Simulation summary

Crystal; Case; Functional; Remark; Eth (thermochemical, 0 K) [eV]
gas-phase dissociative electron attachment e⁻ + SnMe3(CH2tBu) → SnMe2(CH2tBu) + CH3⁻; -; B2GP-PLYP-D3(BJ)//ωB97X-D3(BJ); not checked against measurements; 2.94
the gas-phase ion-pair formation e⁻ + NEtMe → MeN=CH2⁺ + CH3⁻ + e⁻; parent molecule: ethylmethylaminyl radical; r²SCAN-D4//ωB97X-D3(BJ); not checked against measurements; 9.92
gas-phase dissociative ionization e⁻ + LaH(OMe)2 → La(OMe)2 + H⁺ + 2 e⁻; -; PBE0-D3(BJ)//ωB97X-D3(BJ); not checked against measurements; 16.28
the gas-phase ion-pair formation e⁻ + ReCl2 → ReCl⁺ + Cl⁻ + e⁻; -; PBE0-D3(BJ)//ωB97X-D3(BJ); not checked against measurements; 8.86
the gas-phase ion-pair formation e⁻ + CH2FCH2 → C2H3F⁺ + H⁻ + e⁻; parent molecule: 2-fluoroethyl radical; B2GP-PLYP-D3(BJ)//ωB97X-D3(BJ); not checked against measurements; 11.00
CF3CH2⁺ (rearranged structure) + OH⁻ ion-pair channel of electron collisions with CF3CH2OH in the gas phase; parent molecule: 2,2,2-trifluoroethanol; r²SCAN-D4//ωB97X-D3(BJ); not checked against measurements; 11.17
F⁻ formation from gaseous BFCl by electron-induced ion-pair dissociation, leaving BCl⁺; -; CCSD(T)//ωB97X-D3(BJ); not checked against measurements; 11.90
gas-phase dissociative electron attachment e⁻ + ZnMe2(NMe3) → ZnMe(NMe3) + CH3⁻; -; ωB97M-V//ωB97X-D3(BJ); not checked against measurements; 3.16
gas-phase dissociative electron attachment e⁻ + TiCpF → TiCp⁻ + F; -; B2GP-PLYP-D3(BJ)//ωB97X-D3(BJ); "not checked against measurements; a ground state's spin is unsure"; 6.30
Br⁻ formation from gaseous IrO2Br by electron-induced ion-pair dissociation, leaving IrO2⁺; -; B2GP-PLYP-D3(BJ)//ωB97X-D3(BJ); not checked against measurements; 10.11
gas-phase dissociative ionization e⁻ + Al(vinyl)Cl → AlCl⁺ + C2H3 + 2 e⁻; -; r²SCAN-D4//ωB97X-D3(BJ); not checked against measurements; 10.89
dissociative electron attachment to gas-phase CHFBr yielding CHBr⁻ + F; -; PBE0-D3(BJ)//ωB97X-D3(BJ); not checked against measurements; 3.45